Simulation summary

non-crystalline Si34.2Mg9.6O12.4N43.8 by r2SCAN+rVV10 (remark: a learned potential made the glass) → minimum thermal conductivity κ_min at 300 K from the Cahill model 1.5 W/(m K), κ_min (Cahill-Pohl, high-T limit) 2.2 W/(m K), longitudinal sound speed cL 9.12 km/s, transverse elastic wave velocity 5.29 km/s